Simulation summary

r²SCAN gives GeSiO4 [P-3m1] a formation energy from the elements of -2.28 eV atom⁻¹. PET-OMAD-S+D3(BJ) (machine-learned potential) gives As3InS3Se3 [R3m] a formation energy from the elements of -0.26 eV atom⁻¹. PW91 gives BaSrTa2O6 [Amm2] (remark: doubtful: it includes the strain energy of another functional's geometry) a formation energy from the elements of -2.79 eV atom⁻¹. r2SCAN+rVV10 gives BiAsSe2 [P3m1] (remark: doubtful: it includes the strain energy of another functional's geometry) a formation energy from the elements of -0.18 eV atom⁻¹.